Calculated properties

formula  symmetry  system  method  calculated smallest valence-to-conduction band gap at the same k-point [eV]
Ca$_2$SiO$_4$  #15  (001) face, 8.9 Å thick layer  DFT-HSE06  5.452